Calculated properties

Crystal & System & Method & Remark & Isotropic HFCC of ⁶⁷Zn [MHz] & Smallest-magnitude principal value of the ⁶⁷Zn hyperfine tensor [MHz] & Principal value of A(⁶⁷Zn) with the second-largest magnitude [MHz] & Zinc-67 principal hyperfine parameter A of largest magnitude [MHz] \\
\hline
Ga-Zn-O in the amorphous phase (Ga:Zn at. ratio 1:5) & Zn atom (neighbours O at 1.92, 1.92 and 2.01 Å; nearest metal Zn at 2.53 Å; 2.18 Å from the defect) at an O vacancy (charge +1; the missing O was bonded to 5 Zn; nearest metals Zn at 2.2 Å, Zn at 2.2 Å, Zn at 2.3 Å, Zn at 2.4 Å and Zn at 2.7 Å) & HSE06 on r2SCAN geometries & not checked against measurements; a learned potential made the glass; it may ionize in a larger cell; the isotropic part lacks core polarization; this form is never the stable one in HSE06 & 161 & 150 & 153 & 180 \\
melt-quenched amorphous InGaZnO$_4$ (quench rate 270 K/ps) & Zn atom (neighbours O at 1.92, 1.97 and 2.02 Å; nearest metal Zn at 2.79 Å; 2.13 Å from the defect) at an O vacancy (charge +1; the missing O was bonded to 1 In, 1 Ga and 2 Zn; nearest metals Ga at 1.8 Å, Zn at 2.1 Å, In at 2.3 Å, Zn at 2.7 Å and Ga at 3.5 Å) & LAK on r2SCAN geometries & not checked against measurements; a learned potential made the glass; it may ionize in a larger cell; the isotropic part lacks core polarization; this form is never the stable one in HSE06 & 127 & 119 & 121 & 140 \\
Ga-Zn-O in the amorphous phase (Ga:Zn at. ratio 1:2) & Zn atom (neighbours O at 1.93, 1.95 and 1.96 Å; H at 1.68 Å; nearest metal Zn at 2.89 Å; 1.68 Å from the defect) at interstitial H (charge 0; as H on metal; nearest metals Zn at 1.7 Å, Zn at 1.9 Å, Ga at 2.9 Å, Zn at 3.6 Å and Ga at 3.7 Å) & HSE06 on r2SCAN geometries & a learned potential made the glass; the structure isn't a minimum in HSE06; the isotropic part lacks core polarization; this form is never the stable one in HSE06 & -64.7 & -45.6 & -62.8 & -85.6 \\
Ga-Zn-O in the amorphous phase (Ga:Zn at. ratio 1:1) & Zn atom (neighbours O at 2.00, 2.01, 2.02, 2.19 and 2.45 Å; H at 1.72 Å; nearest metal Ga at 2.95 Å; 1.72 Å from the defect) at interstitial H (charge 0; as H on metal; nearest metals Zn at 1.7 Å, Zn at 1.8 Å, Ga at 3.2 Å, Ga at 3.3 Å and Ga at 3.3 Å) & r²SCAN & a learned potential made the glass; the structure isn't a minimum in HSE06; the isotropic part lacks core polarization; this form is never the stable one in HSE06 & -36.4 & -16.9 & -36.2 & -56.0 \\
amorphous indium gallium zinc oxide with an atomic ratio of In:Ga:Zn = 1:1:2 & Zn atom (neighbours O at 1.88, 1.92 and 1.97 Å; nearest metal In at 3.00 Å; 2.42 Å from the defect) at an O vacancy (charge +1; the missing O was bonded to 1 In and 2 Zn; nearest metals Zn at 1.9 Å, In at 2.0 Å, Zn at 2.4 Å, Zn at 2.8 Å and In at 3.4 Å) & r²SCAN & not checked against measurements; a learned potential made the glass; the isotropic part lacks core polarization; this form is never the stable one in HSE06 & 21.0 & 17.8 & 19.5 & 25.8 \\
amorphous indium gallium zinc oxide with an atomic ratio of In:Ga:Zn = 1:2:1 & Zn atom (neighbours O at 1.89, 1.89 and 1.91 Å; H at 1.86 Å; nearest metal Zn at 3.04 Å; 1.86 Å from the defect) at an O vacancy holding two H (charge +1; as H2; the missing O was bonded to 2 In, 1 Ga and 1 Zn; nearest metals Zn at 2.3 Å, In at 2.3 Å, In at 2.5 Å, Ga at 2.5 Å and In at 3.3 Å) & LAK on r2SCAN geometries & not checked against measurements; a learned potential made the glass; the isotropic part lacks core polarization; this form is never the stable one in HSE06 & 53.2 & 45.2 & 47.1 & 67.3 \\
amorphous In-Ga-Zn oxide (In:Ga:Zn = 1:3:6) & Zn atom (neighbours O at 1.95, 1.96, 2.14 and 2.18 Å; nearest metal Zn at 2.91 Å; 1.96 Å from the defect) at an O vacancy (charge +1; the missing O was bonded to 4 Zn; nearest metals Zn at 1.9 Å, Zn at 2.0 Å, Zn at 2.3 Å, Zn at 2.5 Å and Zn at 2.6 Å) & LAK on r2SCAN geometries & not checked against measurements; a learned potential made the glass; it may ionize in a larger cell; the isotropic part lacks core polarization; this form is never the stable one in HSE06 & 120 & 113 & 115 & 131 \\
amorphous In-Ga-Zn oxide (In:Ga:Zn = 2:1:2) & Zn atom (neighbours O at 1.91, 1.95, 2.03 and 2.03 Å; H at 1.78 Å; nearest metal In at 2.91 Å; 1.78 Å from the defect) at an O vacancy holding two H (charge +1; as two H on metals; the missing O was bonded to 3 In and 1 Zn; nearest metals In at 2.0 Å, Zn at 2.1 Å, In at 2.3 Å, In at 2.5 Å and Zn at 3.6 Å) & LAK on r2SCAN geometries & a learned potential made the glass; the structure isn't a minimum in HSE06; the isotropic part lacks core polarization; this form is never the stable one in HSE06 & -55.9 & -36.3 & -60.5 & -71.1 \\
amorphous indium gallium zinc oxide with an atomic ratio of In:Ga:Zn = 1:1:4 & Zn atom (neighbours O at 1.89, 2.01 and 2.46 Å; nearest metal Zn at 2.87 Å; 1.51 Å from the defect) with the most spin in its sphere at an O vacancy holding one H (charge 0; as H on metal; the missing O was bonded to 4 Zn; nearest metals Zn at 1.5 Å, Zn at 2.3 Å, Zn at 2.9 Å, Zn at 3.1 Å and Zn at 3.2 Å) & LAK on r2SCAN geometries & not checked against measurements; a learned potential made the glass; it may ionize in a larger cell; the isotropic part lacks core polarization; this form is never the stable one in HSE06 & 585 & 575 & 577 & 605 \\
amorphous indium gallium zinc oxide with an atomic ratio of In:Ga:Zn = 3:1:2 & Zn atom (neighbours O at 1.98, 2.00, 2.01 and 2.06 Å; H at 1.84 Å; nearest metal In at 2.91 Å; 1.84 Å from the defect) at interstitial H (charge 0; as H on metal; nearest metals Zn at 1.8 Å, In at 2.3 Å, In at 2.8 Å, Zn at 3.0 Å and Ga at 3.1 Å) & r²SCAN & a learned potential made the glass; the structure isn't a minimum in HSE06; the isotropic part lacks core polarization; this form is never the stable one in HSE06 & -46.1 & -34.5 & -48.3 & -55.6 \\
In-Zn-O in the amorphous phase (In:Zn at. ratio 1:3) & Zn atom (neighbours O at 1.93, 1.93, 2.00 and 2.00 Å; nearest metal Zn at 2.82 Å; 2.71 Å from the defect) at an O vacancy holding two H (charge +1; as two H on metals; the missing O was bonded to 4 Zn; nearest metals Zn at 1.7 Å, Zn at 2.0 Å, Zn at 2.5 Å, Zn at 3.2 Å and Zn at 3.5 Å) & HSE06 on r2SCAN geometries & a learned potential made the glass; the structure isn't a minimum in HSE06; the isotropic part lacks core polarization; this form is never the stable one in HSE06 & -9.8 & -9.4 & -9.5 & -10.6 \\
amorphous In-Ga-Zn oxide (In:Ga:Zn = 1:3:2) & Zn atom (neighbours O at 1.92, 1.94 and 2.09 Å; H at 1.66 Å; nearest metal Ga at 2.80 Å; 1.66 Å from the defect) at an O vacancy holding one H (charge 0; as H on metal; the missing O was bonded to 2 Ga and 1 Zn; nearest metals Ga at 1.7 Å, Ga at 1.8 Å, Zn at 2.0 Å, Ga at 3.5 Å and Zn at 3.6 Å) & r²SCAN & not checked against measurements; a learned potential made the glass; the isotropic part lacks core polarization; this form is never the stable one in HSE06 & 13.5 & 8.5 & 13.3 & 18.8 \\
amorphous In-Zn oxide (In:Zn = 1:5) & Zn atom (neighbours O at 1.92, 1.93, 1.99 and 2.00 Å; H at 2.12 Å; nearest metal Zn at 2.69 Å; 2.12 Å from the defect) at interstitial H (charge 0; as H on metal; nearest metals Zn at 1.7 Å, Zn at 1.8 Å, Zn at 2.1 Å, Zn at 3.0 Å and Zn at 3.1 Å) & HSE06 on r2SCAN geometries & a learned potential made the glass; the structure isn't a minimum in HSE06; the isotropic part lacks core polarization; this form is never the stable one in HSE06 & -28.3 & -23.5 & -28.0 & -33.5 \\